self-consistent phonons (a learned potential corrected by PBEsol, on DFT's structure as the potential relaxed it when warm) predicts that Ba₂NF (P3̄m1) (temperature: 300) has a static ω_min in the superlattice (300 K, SCPH, PBEsol-corrected MLIP) of 25 cm^-1, a lowest static phonon frequency among modes that double the unit cell at 300 K from SCPH using a potential corrected to PBEsol of 25 cm^-1, a lowest optical phonon frequency at Γ in the static limit at 300 K from SCPH with a PBEsol-corrected interatomic potential of 74 cm^-1, a degree of anharmonicity σ at 300 K from SCPH, as relaxed with a machine-learning potential corrected to PBEsol of 0.32, a SCPH volume V at T = 300 K using an interatomic potential corrected to PBEsol of 21.97 Å3/atom and a lattice vibrational contribution to the free energy at 300 K within SCPH on a PBEsol-corrected potential of -32.0 meV/atom. an independent-particle absorption spectrum (r2SCAN, shifted to HSE06's gap) predicts that B₂AsP (R3m) has an ion-clamped dielectric constant within the independent-particle approximation (IPA) of 8.31, a Δn(ω→0) in the IPA of 0.015, a long-wavelength refractive index (IPA) of 2.88, a polarization-dependent absorption edge shift of 0.05 eV and a calculated absorption onset relative to the band gap of 2.17 eV. HSE06+D3 gives AsSBr (Pna2₁) a magnetic moment of 0.00 μ_B/atom. r²SCAN gives GaOF (Pmn2₁) an atomic volume of 10.5 Å3/atom. r²SCAN predicts that Sr2GeTe (Cmcm) has a formation energy per atom of -1.33 eV atom⁻¹. r²SCAN gives LiSrH₂Br (P4mm) a mass per unit volume of 3.01 g/cm3, an E_compound − E_competing phases of 77 meV/atom and a cohesion energy of 2.95 eV atom⁻¹. r2SCAN+rVV10 gives LuZnSi (P6̄m2) a magnetic moment of 0.00 μ_B/atom. HSE predicts that Li₄MgSeS₂ (I4̄m2) has a magnetic moment of 0.00 μ_B/atom. r²SCAN predicts that Ba₇B₁₆O₃₁ (P1) has a calculated lowest direct bandgap of 5.38 eV. G0W0 with spin-orbit coupling predicts that TlBiO₂ (C2/c) has a calculated electronic band gap of 2.12 eV. r2SCAN+rVV10 predicts that NaB₃O₅ (I4̄2d) (remark: without LO-TO splitting) has a highest phonon wavenumber at q = 0 (without LO–TO splitting) of 1493 cm^-1. HSE predicts that BaTi(PO₄)₂ (C2/m) has a calculated lowest direct bandgap of 4.49 eV.